Calculated properties

Q: What does LDA give for Ba3CaO4 (Pm-3m)?
A: The formation energy from the elements is -2.78 eV per atom.

Task: estimate the HISS result for the (11-20) surface plane of manganese selenide (P6_3/mmc) (7.5 Å thick layer) (remark: not the ground state).
Answer: magnetic moment per atom 2.50 Bohr magnetons per atom

Task: estimate the GAM result for MnCoPtAl (F-43m).
Answer: magnetic moment per atom 1.27 Bohr magnetons per atom

Q: What does PBEsol give for a neutral native Mn interstitial (Mn_i) in RaMnTeO6 (P312) (27-atom supercell, referenced to the pure elements)?
A: The formation enthalpy is 2.37 eV.